Formula; Symmetry; Functional; Remark; Energy of formation [eV per atom]
Co7 Ge1; Fm-3m; PET-OMat-S (machine-learned potential); -; 0.00
Ir1 Mn1 Ni1 V1; Pmmm; PBEsol; doubtful; -0.33